DFT results

[PET-OMAD-S (machine-learned potential)] Ga2 Ir3 Sr1 (P6/mmm): mean atomic volume = 17.4 A^3/atom
[rMS-RPBEl] La2 Nb2 O9 Pb1 (I4/mmm): calculated direct band gap = 2.243 eV